DFT results

a-Y2O3/a-SiO2 stack, mean line of the regular Y atoms inside the amorphous Y2O3 in a stack
functional: r2SCAN ΔSCF on HSE06 geometries
remark: one small model of the interface
Y 3d core-level shift vs. YF3 gas (solid BE from the a-Y2O3 VBM, gas BE from the vacuum level): -10.68 eV